{"formula": "AgGaSn2", "sg": "P4/mmm", "xc": "HSEsol", "near-Fermi-level density of states (DOS, window half-width ≈ 0.2 eV) [states/eV per atom]": 0.293}
{"formula": "TiAu2", "sg": "I4/mmm", "case": "ε_biax = -2.4% in the (100) plane", "xc": "mBEEF", "near-Fermi-level density of states (DOS, window half-width ≈ 0.2 eV) [states/eV per atom]": 0.441, "⟨vF⟩ [10⁵ m/s]": 2.970, "electron spin polarization in an energy window around EF [%]": 38.53, "maximum atom-resolved spin moment [Bohr magnetons]": 0.396}
{"formula": "AuAg4", "sg": "I4/m", "xc": "r2SCAN+SOC", "near-Fermi-level density of states (DOS, window half-width ≈ 0.2 eV) [states/eV per atom]": 0.253}
{"formula": "SnWSe2Te2", "sg": "P3m1", "xc": "HSE06", "near-Fermi-level density of states (DOS, window half-width ≈ 0.2 eV) [states/eV per atom]": 0.237}